Simulation summary

| Compound | System | Theory | Result |
|---|---|---|---|
| saddle point for the gas-phase AlFI₂ + HI → AlI₃ + HF protonolysis reaction | reaction path with 2S+1 = 1 | ωB97X-D3(BJ) | Al-F distance (breaking bond) 1.78 Å; Al-F Mayer bond order (breaking bond) 0.75; H-I distance (breaking bond) 1.81 Å; H-I Mayer bond order (breaking bond) 0.62; Al-I distance (forming bond) 2.67 Å; Al-I Mayer bond order (forming bond) 0.68 |
| product-side complex on the gas-phase ligand-exchange pathway from WO(CH₃)₃F + Al(CH₃)₃ to WO(CH₃)₄ + Al(CH₃)₂F | spin singlet | ωB97X-D3(BJ) | Al-F distance (bond that the reaction forms) 1.80 Å; Al-F Mayer bond order (bond that the reaction forms) 0.65 |